First-principles data

## low-density amorphous InGaZnO4 (4.75 g/cm³), O atom (bonded to 1 In and 2 Ga; 2.78 Å from the defect) at an O vacancy holding one H (charge +1; as H on metal; the missing O was bonded to 1 Ga and 3 Zn; nearest metals Ga at 1.7 Å, Zn at 2.0 Å, Zn at 2.3 Å, Zn at 2.6 Å and Ga at 3.8 Å)
r2SCAN results
remark: such values missed their lab check; a learned potential made the glass
¹⁷O NMR quadrupolar coupling parameter C_Q: 4.28 MHz
quadrupolar asymmetry: 0.05

## amorphous In-Zn-O with In:Zn = 1:5, O atom (bonded to 2 In and 2 Zn; 2.74 Å from the defect) at an O vacancy (charge +2; the missing O was bonded to 3 In and 2 Zn; nearest metals In at 2.5 Å, In at 2.5 Å, Zn at 2.5 Å, In at 2.6 Å and Zn at 2.7 Å)
LAK on r2SCAN geometries results
remark: such values missed their lab check; a learned potential made the glass
¹⁷O NMR quadrupolar coupling parameter C_Q: 3.70 MHz

## non-crystalline In–Ga–Zn oxide with [In]:[Ga]:[Zn] = 2:1:1, O atom (bonded to 1 In, 1 Ga and 2 Zn; 3.37 Å from the defect) at interstitial H (charge -1; as a hydroxyl; nearest metals Ga at 2.3 Å, Zn at 2.5 Å, In at 2.7 Å, In at 2.8 Å and Zn at 2.8 Å)
HSE06 on r2SCAN geometries results
remark: such values missed their lab check; a learned potential made the glass; it may ionize in a larger cell; metals trap two of the electrons, and in HSE06 such forms are almost never as stable as charge +1; includes a lasting rearrangement of the glass; the sign means little, as η is near 1
¹⁷O NMR quadrupolar coupling parameter C_Q: 1.01 MHz

## non-crystalline In–Ga–Zn oxide with [In]:[Ga]:[Zn] = 3:1:2, O atom (bonded to 2 In and 2 Zn; 3.57 Å from the defect) at interstitial H (charge -1; as H on metal; nearest metals Ga at 1.6 Å, Zn at 2.1 Å, In at 3.1 Å, Zn at 3.2 Å and In at 3.3 Å)
r2SCAN results
remark: such values missed their lab check; a learned potential made the glass; usually not the lowest form at this charge; includes a lasting rearrangement of the glass
¹⁷O NMR quadrupolar coupling parameter C_Q: 2.64 MHz
quadrupolar asymmetry: 0.83

## amorphous In-Ga-Zn oxide (In:Ga:Zn = 2:1:2), O atom (bonded to 2 In, 1 Ga and 1 Zn; 3.92 Å from the defect) at interstitial H (charge -1; as H on metal; nearest metals Zn at 1.8 Å, In at 1.8 Å, Zn at 3.0 Å, Ga at 3.0 Å and In at 3.0 Å)
r2SCAN results
remark: such values missed their lab check; a learned potential made the glass; usually not the lowest form at this charge; includes a lasting rearrangement of the glass; the sign means little, as η is near 1
¹⁷O NMR quadrupolar coupling parameter C_Q: -2.62 MHz
quadrupolar asymmetry: 0.93

## non-crystalline In–Ga–Zn oxide with [In]:[Ga]:[Zn] = 4:2:3, O atom (bonded to 3 In at 2.08 to 2.09 Å), defect-free, quenched sample 3
r2SCAN results
remark: such values missed their lab check; a learned potential made the glass
¹⁷O NMR quadrupolar coupling parameter C_Q: 4.18 MHz
quadrupolar asymmetry: 0.37

## non-crystalline In–Ga–Zn oxide with [In]:[Ga]:[Zn] = 3:2:1, O atom (bonded to 3 In and 1 Ga at 1.94 to 2.36 Å), defect-free, quenched sample 2
LAK on r2SCAN geometries results
remark: such values missed their lab check; a learned potential made the glass
¹⁷O NMR quadrupolar coupling parameter C_Q: 3.12 MHz

## non-crystalline In–Ga–Zn oxide with [In]:[Ga]:[Zn] = 2:2:1, O atom (bonded to 1 In and 2 Ga at 1.85 to 2.21 Å), defect-free, quenched sample 2
r2SCAN with semicore states results
remark: such values missed their lab check; a learned potential made the glass
¹⁷O NMR quadrupolar coupling parameter C_Q: 5.16 MHz

## amorphous Ga-Zn oxide (Ga:Zn = 5:1), O atom (bonded to 3 Ga and 1 Zn; 2.14 Å from the defect) at an O vacancy holding two H (charge 0; as two H on metals; the missing O was bonded to 3 Ga; nearest metals Ga at 1.6 Å, Ga at 2.0 Å, Ga at 2.1 Å, Ga at 3.5 Å and Ga at 3.5 Å)
HSE06 on r2SCAN geometries results
remark: such values missed their lab check; a learned potential made the glass
¹⁷O NMR quadrupolar coupling parameter C_Q: 2.25 MHz

## amorphous Ga2O3, O atom (bonded to 3 Ga at 1.85 to 2.01 Å) (the higher in coupling of 2 such), defect-free, quenched sample 2
HSE06 on r2SCAN geometries results
remark: such values missed their lab check; a learned potential made the glass
¹⁷O NMR quadrupolar coupling parameter C_Q: 4.99 MHz

## non-crystalline In–Ga–Zn oxide with [In]:[Ga]:[Zn] = 3:1:1, O atom (bonded to 2 In and 1 Ga at 1.83 to 2.17 Å), defect-free, quenched sample 4
r2SCAN results
remark: such values missed their lab check; a learned potential made the glass
¹⁷O NMR quadrupolar coupling parameter C_Q: 3.57 MHz
quadrupolar asymmetry: 0.36

## non-crystalline In–Ga–Zn oxide with [In]:[Ga]:[Zn] = 1:3:2, O atom (bonded to 1 Ga and 3 Zn; 3.37 Å from the defect) at interstitial H (charge -1; as a hydroxyl; nearest metals Ga at 2.4 Å, Zn at 2.6 Å, In at 2.9 Å, Zn at 3.0 Å and Zn at 3.0 Å)
r2SCAN results
remark: such values missed their lab check; a learned potential made the glass; metals trap two of the electrons, and in HSE06 such forms are almost never as stable as charge +1; includes a lasting rearrangement of the glass; the sign means little, as η is near 1
¹⁷O NMR quadrupolar coupling parameter C_Q: -3.54 MHz
quadrupolar asymmetry: 0.90

## non-crystalline In–Ga–Zn oxide with [In]:[Ga]:[Zn] = 10:1:1, O atom (bonded to 2 In and 1 Zn at 2.01 to 2.17 Å), defect-free, quenched sample 2
r2SCAN results
remark: such values missed their lab check; a learned potential made the glass
¹⁷O NMR quadrupolar coupling parameter C_Q: 3.21 MHz
quadrupolar asymmetry: 0.61

## non-crystalline In–Ga–Zn oxide with [In]:[Ga]:[Zn] = 1:1:4, O atom (bonded to 1 In and 3 Zn; 3.00 Å from the defect) at an O vacancy (charge 0; the missing O was bonded to 4 Zn; nearest metals Zn at 1.5 Å, Zn at 1.8 Å, Zn at 1.9 Å, Zn at 2.8 Å and Zn at 3.3 Å)
HSE06 on r2SCAN geometries results
remark: such values missed their lab check; a learned potential made the glass
¹⁷O NMR quadrupolar coupling parameter C_Q: 2.52 MHz

## non-crystalline In–Ga–Zn oxide with [In]:[Ga]:[Zn] = 5:1:6, O atom (bonded to 3 In and 1 Zn; 3.88 Å from the defect) at interstitial H (charge -1; as a hydroxyl; nearest metals Zn at 2.4 Å, Zn at 2.5 Å, In at 2.7 Å, Zn at 2.9 Å and Zn at 3.3 Å)
LAK on r2SCAN geometries results
remark: such values missed their lab check; a learned potential made the glass; it may ionize in a larger cell; metals trap two of the electrons, and in HSE06 such forms are almost never as stable as charge +1; the sign means little, as η is near 1
¹⁷O NMR quadrupolar coupling parameter C_Q: 3.21 MHz

## amorphous In-Ga-Zn oxide (In:Ga:Zn = 2:1:3), O atom (bonded to 3 In and 1 Ga at 1.91 to 2.34 Å), defect-free, quenched sample 1
r2SCAN with semicore states results
remark: such values missed their lab check; a learned potential made the glass
¹⁷O NMR quadrupolar coupling parameter C_Q: 2.57 MHz